DFT results

Calculations on Na3NbSe2Te2 [Fmm2] with DFT (r2SCAN) yield a ΔEf of -0.98 eV/atom. With hybrid DFT (HSE06), we obtain for Ga₄ZnNi₃Sr₂ [P-4m2] (remark: doubtful: it relaxed to a cell whose proportions differ from the given one's by over 8%) a ΔEf of -0.35 eV/atom. Calculations on Sn3Ge [I-42d] with MACE-MPA-0 (machine-learned potential) yield a ΔEf of 0.08 eV/atom. Calculations on MnHfSb2 [P-3m1] with hybrid DFT (HSE06) yield a ΔEf of -0.47 eV/atom. Calculations on ZnPd₄Sr₂Si₃ [P-4m2] with DFT-PBEsol yield a ΔEf of -0.74 eV/atom. With PET-MAD-S 1.6 (machine-learned potential), we obtain for ordered Mg₀.₈Zn₀.₂Se [R-3m] a ΔEf of -1.27 eV/atom. With DFT (r2SCAN), we obtain for ordered In₀.₇₅Ga₀.₂₅P₀.₇₅As₀.₂₅ [P3m1] a ΔEf of -0.36 eV/atom. Calculations on PtNbSe₂Te₂ [P-3m1] with DFT (r2SCAN) (remark: doubtful: it includes the strain energy of another functional's geometry) yield a ΔEf of -0.48 eV/atom. With optPBE-vdW, we obtain for Li₂Rh₃ [R-3m] a ΔEf of -0.04 eV/atom. With SOGGA, we obtain for Ti₄CuAgPtNi [Pmm2] a ΔEf of -0.23 eV/atom. With MACE-MPA-0 (machine-learned potential), we obtain for Fe₅Ta₄Ge [P4/mmm] a ΔEf of -0.14 eV/atom. With DFT (r2SCAN), we obtain for Zr₃As [I-4] a ΔEf of -0.83 eV/atom. Calculations on PbGe₁₃Si₂ [P3m1] with hybrid DFT (HSE06) (remark: doubtful: it includes the strain energy of another functional's geometry) yield a ΔEf of 0.08 eV/atom. Calculations on Zr₅B₄ [R-3m] with GAM yield a ΔEf of 0.00 eV/atom. Calculations on NbTiGe₂Si₂ [F222] with r2SCAN+SOC yield a ΔEf of -0.42 eV/atom. Calculations on AlSiSb [P-3m1] with MACE-MPA-0 (machine-learned potential) yield a ΔEf of 0.07 eV/atom. With rev-vdW-DF2, we obtain for SbSe₂ [P6₃/mmc] a ΔEf of -0.01 eV/atom. With DFT-PBEsol, we obtain for Pt₃Pd₃Nb₂ [Pmmm] a ΔEf of -0.59 eV/atom. With SCAN+rVV10, we obtain for Ga₆InSb₃As₄ [R3m] (remark: doubtful: it includes the strain energy of another functional's geometry) a ΔEf of -0.20 eV/atom. With MACE-MPA-0 (machine-learned potential), we obtain for SnAg₂BeTe₃S [P1] a ΔEf of -0.26 eV/atom. With r2SCAN+rVV10, we obtain for Ag₃Zr [Pm-3m] a ΔEf of 0.22 eV/atom. Calculations on MnIn₄CuSe₈ [R3m] with DFT (r2SCAN) yield a ΔEf of -0.65 eV/atom. Calculations on Zr₄N₂SbS [P-6m2] with DFT (r2SCAN) yield a ΔEf of -1.55 eV/atom. With hybrid DFT (HSE06), we obtain for SrCaNI [P63mc] a ΔEf of -1.22 eV/atom.